Computed values

reaction Mo(acac)3(g) + 9/4 Zn(C2H5)2(g) → Mo(s) + 9/4 Zn(g) + 9/4 CHCCCH(g) + 9/2 C2H4(g) + 6 CO(g) + 21/2 H2(g), acac: acetylacetonate | RPBE//rev-vdW-DF2 (remark: this method missed its lab check, putting depositions too far uphill) | E_elec(products) − E_elec(reactants): 22.34 eV | reaction free energy at 200 °C with each gas at 1 bar: 4.56 eV | reaction free energy at 300 °C with each gas at 1 bar: 1.47 eV | reaction free energy at 400 °C with each gas at 1 bar: -1.62 eV
the reaction Ru(C2H5)Cp(CO)2(g) + 2 CH3OH(g) → Ru(s) + 7/2 C2H4(g) + 2 HCHO(g) + 2 CO(g) | rev-vdW-DF2 (remark: this method missed its lab check, putting depositions too far uphill) | E_elec(products) − E_elec(reactants): 4.87 eV | reaction free energy at 200 °C with each gas at 1 bar: 1.08 eV | reaction free energy at 300 °C with each gas at 1 bar: 0.39 eV | reaction free energy at 400 °C with each gas at 1 bar: -0.28 eV
reaction Rh(hfac)(CO)2(g) + 9/2 HCHO(g) → Rh(s) + 3/2 C2H2(g) + 17/2 CO(g) + 1/2 H2(g) + 6 HF(g), hfac: hexafluoroacetylacetonate | rev-vdW-DF2 (remark: this method missed its lab check, putting depositions too far uphill) | E_elec(products) − E_elec(reactants): 5.54 eV | reaction free energy at 200 °C with each gas at 1 bar: -3.06 eV | reaction free energy at 300 °C with each gas at 1 bar: -4.70 eV | reaction free energy at 400 °C with each gas at 1 bar: -6.34 eV